harmonic transition-state theory on r2SCAN+rVV10//rev-vdW-DF2 gives the reaction MoF5* + B* → MoF4* + BF* on the Mo(110) surface (remark: the same calculation in rev-vdW-DF2 missed its lab check on barriers; a lower path, on which other bonds change too, may exist) a log10 of the forward reaction rate per site in s⁻¹ at unit coverages and 200 °C of 0.0, a log10 of the forward reaction rate per site in s⁻¹ at unit coverages and 300 °C of 2.4, a log10 of the forward reaction rate per site in s⁻¹ at unit coverages and 400 °C of 4.0 and a common logarithm of the rate constant of the back reaction in s⁻¹ per site, at 300 °C and unit coverages of -5.1.
r2SCAN-D4//ωB97X-D3(BJ) predicts that the addition MoO2I2(g) + SiH4(g) → MoH(O)(SiH3O)I2(g) (remark: not checked against measurements) has a heat of reaction ΔH at 298 K of -48.5 kJ mol⁻¹.
DD-PBE0 on HSE06 geometries gives a Zr vacancy (V_Zr) in monoclinic zirconia (charge -3, spin 1/2, about C1 symmetry, nucleus: Zr with 7 O at 1.96 to 2.32 Å, 4.68 Å from the atom with the most spin) (remark: this charge is never the stable one) a ⁹¹Zr quadrupole coupling constant C_Q of -40.1 MHz and a Voronoi atomic spin population ρ of 0.001 electrons.
RPBE//rev-vdW-DF2 predicts that Ru(CO)4 adsorbed on Ru(0001) (remark: the same calculation in rev-vdW-DF2 missed its lab check; some starts fell apart, so it may be short-lived) has an E_ads (negative if bound) of -2.11 eV and a formation energy taking Ru(s), CH4(g), H2O(g) and H2(g) as the reference states of 6.74 eV.
HSE06 gives O_i defect in amorphous In-Ga oxide, cation ratio In:Ga = 2:1 (at a site where it rests at charge 0 as a peroxide ion, with O bonded to In at 2.10 Å, In at 2.12 Å, and O bonded to In at 2.27 Å, In at 2.33 Å, Fermi level at the conduction band minimum, against ½O2) (remark: a learned potential made the glass; not checked against measurements, and a related check on crystals missed; one site in one model) a ΔE_f (charge 0) of 1.22 eV and a ΔE_f (charge -2) of -0.29 eV.
r2SCAN+rVV10 predicts that an unsupported (110) nanosheet comprising 6 cationic layers of t-HfO2 (P42/nmc) (indexed on a 3.6 × 3.6 × 5.2 Å cell, with 1 × (3 O replaced by 2 N) on each face per 26 Å² cell) (remark: not checked against measurements; it may have no barrier to the lower form; only metastable) has an effective coordination number (ECN) in cation layer 1 from the surface, top and bottom averaged of 4.9, an effective coordination number (ECN) in cation layer 2 from the surface, top and bottom averaged of 6.3 and an effective coordination number (ECN) in cation layer 3 from the surface, top and bottom averaged of 6.6.
r2SCAN + a Boltzmann size-effect model predicts that L12 scandium trialuminide ((001) top surface, current along [100], single crystal with fully diffuse surfaces) (remark: not checked against measurements; its bulk resistivity comes from a calculation that missed its lab check) has a thin-film resistivity at 295 K and 5 nm thickness of 18.4 μΩ-cm, a thin-film resistivity at 295 K and 10 nm thickness of 12.9 μΩ-cm and a thin-film resistivity at 295 K and 20 nm thickness of 9.65 μΩ-cm.
B2GP-PLYP-D3(BJ)//ωB97X-D3(BJ) predicts that the gas-phase dissociative electron attachment e⁻ + MoCp(CO)2(NO) → Mo(CO)2(NO) + Cp⁻ (remark: not checked against measurements; the double hybrid and the other functionals disagree; spin-contaminated) has an E_th (thermochemical, 0 K) of 4.21 eV.
ωB97M-V//ωB97X-D3(BJ) gives the gas-phase dissociation GeMe3(NEtMe)⁺ → GeMe3⁺ + NEtMe (remark: not checked against measurements) a 0 K dissociation energy of 2.29 eV.
B2GP-PLYP-D3(BJ)//ωB97X-D3(BJ) predicts that the process WH4(g) + e⁻ → WH3⁺(g, rearranged) + H(g) + 2e⁻ (remark: not checked against measurements; a ground state's spin is unsure) has an E_th (thermochemical, 0 K) of 11.44 eV.
RPBE ΔSCF on r2SCAN+rVV10 geometries predicts that a surface Ni atom (bonded to 4 Si, and to 2 Si of the adsorbate; 0.2 Å above the adsorbate-free surface's top heavy atom) beside reacted Si2H6 (split into H4Si2 (on Ni) and 2 × H (on Si)) on clean NiSi(010) slab (Miller indices referred to the Pnma cell with b shortest) (coverage 0.89 per nm²) (remark: its lab check passed, but had no case like this; the thin slab distorts; the surface is metastable, as it has a lower form; other products may be lower) has a Ni 2p3/2 core-level shift with respect to the substrate line of -0.10 eV.
rev-vdW-DF2 gives an ordered monolayer of the alkene C14H28 (Si-H* + R-CH=CH2 → Si-CH2CH2R*, R = dodecyl) on (111)-oriented silicon passivated with one hydrogen atom on each topmost atom (3.91 molecules per nm², 2 per cell) (remark: this kind of calculation missed its lab check; such changes were mostly too negative) a ΔΦ (vacuum level shift, no band bending) of -0.75 eV.
r²SCAN gives Ge (Fd-3m) (in biaxial tension in (111), equal strains in the plane, free along its normal) a Ge–Ge bond length (most elongated bond, biaxial strain ε = 22%) of 2.889 Å and a Ge–Ge bond length (most elongated bond, biaxial strain ε = 24%) of 2.929 Å.
ωB97M-V//ωB97X-D3(BJ) gives Ga-atom loss from Ga(CF3)⁻ to give CF3⁻ in the gas phase (remark: not checked against measurements) a 0 K dissociation energy of 1.58 eV.
r²SCAN predicts that an In atom (with a share of the trapped electrons; neighbours O at 2.14, 2.27, 2.34 and 2.42 Å; nearest metal Zn at 2.84 Å; 1.57 Å from the defect) at an O vacancy holding one H (charge -1; as H on metal; the missing O was bonded to 2 In and 2 Zn; nearest metals In at 1.6 Å, In at 1.9 Å, In at 2.5 Å, Zn at 2.5 Å and Zn at 2.8 Å) in amorphous In-Ga-Zn oxide (In:Ga:Zn = 5:1:6) (remark: not checked against measurements; a learned potential made the glass; it may ionize in a larger cell; metals trap two of the electrons, and in HSE06 such forms are almost never as stable as charge +1; includes a lasting rearrangement of the glass; without the cell's charged background, about 0.2 eV higher per unit of positive charge; with the core hole its sign may differ) has an In 1s XPS binding energy shift (initial-state approximation) referenced to the mean of all In sites in the defect-free film of 0.63 eV and a ΔE_B(In 1s, initial state) with respect to the same site in the defect-free cell of 0.46 eV.
r2SCAN+rVV10 gives C (P63/mmc) (graphitic structure, in tension along [10-10], other stresses relaxed) an interatomic distance for the most elongated C–C neighbor pair under 12.5% tensile strain of 1.610 Å, an interatomic distance for the most elongated C–C neighbor pair under 15% tensile strain of 1.658 Å, an interatomic distance for the most elongated C–C neighbor pair under 17.5% tensile strain of 1.721 Å, an interatomic distance for the most elongated C–C neighbor pair under 20% tensile strain of 1.783 Å, an interatomic distance for the most elongated C–C neighbor pair under 22.5% tensile strain of 1.847 Å and an interatomic distance for the most elongated C–C neighbor pair under 25% tensile strain of 1.927 Å.